Simulation summary

- Ga2PdLi in Fm-3m, no. 225: r²SCAN computed VBM–CBM gap 0.0 eV